PBEsol predicts that Sr (space group Im-3m, #229) (+1.6% biaxial strain in the (001) plane, other dimensions held) has a mean distance to the nearest neighbour of 4.094 Å, a shortest distance from Sr to its first shell of neighbours of 4.094 Å and a longest distance from Sr to its first shell of neighbours of 4.094 Å.
PBEsol predicts that CrNaO2 (space group C2/m, #12) (on the lattice of CuCrO2) has a mean distance to the nearest neighbour of 1.921 Å and a mean distance from the Na site to its 2 nearest neighbours of 1.926 Å.
PBE gives Al2Ti3V3C4 (space group P3m1, #156) (+1.5% shear strain between [0001] and [1-100]) a mean distance to the nearest neighbour of 2.175 Å, a shortest distance from Al to its first shell of neighbours of 2.731 Å and a longest distance from Al to its first shell of neighbours of 3.008 Å.
PBE gives RuZrHfN3 (space group P21/m, #11) (on the lattice of HfZrNbN3) a mean distance to the nearest neighbour of 2.146 Å and a mean distance from the Ru site to its 6 nearest neighbours of 2.259 Å.